DFT results

HoAl2 (Fd-3m), uniaxially strained by +3.6% along [001], zero transverse strain / PBEsol (remark: not the ground state) / average distance from each atom to its closest neighbor 2.907 Å / shortest Al–neighbor distance in the first coordination shell 2.746 Å / maximum first-shell bond length around aluminum 2.795 Å
ZrMnGe (P-62m), UUD spin structure / PBEsol / average distance from each atom to its closest neighbor 2.588 Å
V2WSi6 (C222), +2% uniaxial strain along [001], other dimensions held / r²SCAN / average distance from each atom to its closest neighbor 2.511 Å / shortest W–neighbor distance in the first coordination shell 2.581 Å / maximum first-shell bond length around tungsten 2.657 Å
InBN2 (P-6m2), at the lattice parameters of GaBN2 / r2SCAN+rVV10 / average distance from each atom to its closest neighbor 1.689 Å / avg. NN distance at the In site (3 neighbors) 1.689 Å
MgCu5S5Se (P3m1), +1.5% biaxial strain in (0001), no Poisson relaxation / r²SCAN / average distance from each atom to its closest neighbor 2.285 Å / shortest Mg–neighbor distance in the first coordination shell 2.392 Å / maximum first-shell bond length around magnesium 2.474 Å
HfTiPd2Ge4 (P4mm), at the lattice parameters of HfTiNi2Ge4 / r²SCAN / average distance from each atom to its closest neighbor 2.611 Å / avg. NN distance at the Pd site (12 neighbors) 2.718 Å
KYNb2O6 (I-42m), at the lattice parameters of KLaNb2O6 / r²SCAN / average distance from each atom to its closest neighbor 2.144 Å / avg. NN distance at the Y site (12 neighbors) 2.848 Å
chalcopyrite AgAlS2, +2% biaxial strain in (100), no Poisson relaxation / HSE06 / average distance from each atom to its closest neighbor 2.365 Å / shortest S–neighbor distance in the first coordination shell 2.279 Å / maximum first-shell bond length around sulfur 2.620 Å